formula, system, method, result
gaseous Hf(NH2)3, name: triamidohafnium, ωB97M-V without VV10//ωB97X-D3(BJ), dipole moment 0.01 D
isolated neutral Kr–Ir atom pair, "lowest electronic state found, positive when Ir carries the partial positive charge", scalar-relativistic r2SCAN, dipole moment (0.8 Å apart) -0.52 D; dipole moment (0.9 Å apart) -0.97 D; dipole moment (1 Å apart) -0.84 D; dipole moment (1.1 Å apart) -0.20 D; dipole moment (1.2 Å apart) 0.21 D; dipole moment (1.3 Å apart) 0.34 D